Calculated properties

Q: What does r2SCAN+rVV10 give for a free-standing (100) film of 4 cation layers cut from α-PbO2-type (Pbcn) TiO2 (indexed on a 4.5 × 5.5 × 4.9 Å cell, bare) (remark: not checked against measurements)?
A: The surface stress component parallel to the 4.88 Å lattice vector (positive = tensile) is -5.89 N/m, the surface stress τ transverse to the 4.88 Å unit-cell edge (τ > 0 tensile) is -1.32 N/m and the unsigned shear surface stress along the cell's 4.88 Å side is 0.00 N/m.